DFT results

Zr4NbC3N2 (#166); DFT-PBEsol; density of states within about 0.2 eV of the Fermi level 0.239 states/eV per atom
ordered Ga0.25Sc0.25In0.5N (#119); DFT (LDA); density of states within about 0.2 eV of the Fermi level 0.045 states/eV per atom
CaPt2GaPb (#129), -0.8% biaxial strain in the (001) plane; DFT-PBEsol; density of states within about 0.2 eV of the Fermi level 0.468 states/eV per atom; mean in-plane stress, positive in tension -0.677 GPa
ZrGaMg2 (#139), on the lattice of ZrGaAl2; DFT-PBEsol; density of states within about 0.2 eV of the Fermi level 0.890 states/eV per atom; mean Fermi velocity 3.660 10⁵ m/s
MgRuIn (#38), -3.6% biaxial strain in the (001) plane; DFT-HSE06 (remark: doubtful: the average over energy may be far from the value at the Fermi level itself, and can even change the other way); density of states within about 0.2 eV of the Fermi level 0.278 states/eV per atom
TaTi2Se6 (#12); HSE06+D3(BJ); density of states within about 0.2 eV of the Fermi level 0.279 states/eV per atom
YFe2GeP (#107); DFT (LDA); density of states within about 0.2 eV of the Fermi level 0.569 states/eV per atom
Mn2IrRh2PtAl2 (#115); DFT-PBEsol; density of states within about 0.2 eV of the Fermi level 0.309 states/eV per atom; spin polarisation near the Fermi level 47.27 %; shear modulus (Hill average) 97.28 GPa; Young's modulus (Hill average) 254.1 GPa; elastic constant C11 370.8 GPa; elastic constant C12 107.7 GPa
Ti6CoPd (#139); DFT-PBEsol; density of states within about 0.2 eV of the Fermi level 1.180 states/eV per atom; shear modulus (Hill average) 59.90 GPa; Young's modulus (Hill average) 157.8 GPa; elastic constant C11 218.2 GPa; elastic constant C12 108.6 GPa; elastic constant C13 115.8 GPa
Pt5Ag (P4/mmm); vdW-DF-C09; density of states within about 0.2 eV of the Fermi level 1.435 states/eV per atom
PbSiGe6 (#82), -1.5% biaxial strain in the (110) plane; DFT-r2SCAN; density of states within about 0.2 eV of the Fermi level 0.010 states/eV per atom; energy relative to the unstrained cell 5.611 meV/atom; mean in-plane stress, positive in tension -2.336 GPa
MgLa2NiIn (P4/mmm), +1.5% shear strain between [110] and [001]; PBEsol+SOC; density of states within about 0.2 eV of the Fermi level 0.838 states/eV per atom; energy relative to the unstrained cell 0.420 meV/atom; shear stress 0.331 GPa
FeCo5Ga4 (#123); DFT-r2SCAN; density of states within about 0.2 eV of the Fermi level 0.352 states/eV per atom; spin polarisation near the Fermi level 44.61 %; largest spin moment on one atom 2.981 μB
1T-niobium ditelluride, -2.4% uniaxial strain along [11-20]; rVV10; density of states within about 0.2 eV of the Fermi level 0.708 states/eV per atom; mean Fermi velocity 4.192 10⁵ m/s; energy relative to the unstrained cell 4.117 meV/atom; uniaxial stress, positive in tension -1.999 GPa
ordered In0.8Ga0.2As0.6Sb0.4 (#44); DFT-PBEsol; density of states within about 0.2 eV of the Fermi level 0.540 states/eV per atom
Y2CS (#166); DFT (LDA); density of states within about 0.2 eV of the Fermi level 0.081 states/eV per atom